[r2SCAN] rhenium diffusion along the (10-12)[1-210] symmetric tilt grain boundary in hexagonal close-packed ruthenium (remark: this method missed its lab check): relative energy of substitutional Re, referenced to the most stable Re state there = 0.00 eV, ΔE(Re_Ru–V_Ru) vs. the lowest-energy Re configuration there = 1.55 eV
[r2SCAN] Re diffusion along the coincidence interface of Ru(0001) with Ti-terminated TiN(111), near-coincidence 16:13 cell, rotated through 13.9°, TiN layer under 0.3% and 0.3% in-plane strain (remark: this method missed its lab check; an idealized interface): relative energy of substitutional Re, referenced to the most stable Re state there = 0.00 eV, ΔE(Re_Ru–V_Ru) vs. the lowest-energy Re configuration there = 1.71 eV